DFT results

The reaction NH3(g) → NH2* + H* (dissociative adsorption) at two bonded surface atoms (bare Ge and bare Ge) on otherwise H-passivated Ge(110) surface (in-plane supercell area 1.36 nm²) was studied in r2SCAN+rVV10, where its formed N-Ge bond length in the final state (FS) equals 1.86 Å and its formed H-Ge bond length in the final state (FS) equals 1.54 Å.